Simulation summary

| Crystal | Symmetry | Functional | Result |
|---|---|---|---|
| kappa-phase Zr9Mo4Ni | - | DFT-r2SCAN | colour CIELAB (L*) 81; colour CIELAB (a*) 1; colour CIELAB (b*) 2; colour CIELAB (C*) 2 |
| Al2CO | I-42d | r²SCAN shifted to the HSE06 gap | onset of direct absorption at 1 per μm 3.34 eV; calculated onset above band gap 0.50 eV; onset of direct absorption at 10 per μm 4.33 eV; direct absorption at 589 nm 0.00 per μm; efficiency of an ideal solar cell 0.5 μm thick by direct absorption 1.6 % |
| RaSeF6 | R-3m, no. 166 | DFT-r2SCAN | distance to the next valence band 1.99 eV |
| AuClF2 | Pnna, no. 52 | r²SCAN+rVV10 | energy of formation -0.9 eV/atom |
| C20H30Li2N2O12 | P-1, no. 2 | r²SCAN+rVV10 | quadrupole coupling size (N) 4.38 MHz; highest NQR line (N) 3.69 MHz |
| Tl2CaMgBr6 | R-3, no. 148 | r²SCAN+rVV10 | electron density of states mass 0.74 m_e; effective density of conduction states at 300 K 1.6e+19 per cm³; distance to the next conduction band 0.14 eV; hole mass 2.7 m_e; hole density of states mass 7.4 m_e; effective density of valence states at 300 K 5e+20 per cm³ |
| AgTi2Te4 | P-1 | r²SCAN+rVV10 | bulk modulus 47 GPa |
| Sc2PdCuGa4 | Amm2, no. 38 | DFT-r2SCAN | energy of formation -0.7 eV/atom |
| C16H20Br4CdN6O8 | P-1, no. 2 | DFT-HSE06 | calculated band gap 4.8 eV |
| Sr3NiGa10 | Pmmm, no. 47 | DFT-r2SCAN | mean Bader basin volume (Sr) 19.4 Å³; mean Bader basin volume (Ni) 15.3 Å³; mean Bader basin volume (Ga) 22.2 Å³ |
| TaNi9Sb2 | P4/mmm | DFT-r2SCAN | states at the Fermi level 0.46 per eV per atom |
| K2PtTeSe | Imm2, no. 44 | r²SCAN with spin–orbit coupling | valence spin splitting 7 meV; valence spin splitting coefficient α 0.07 eV Å; conduction spin splitting 67 meV |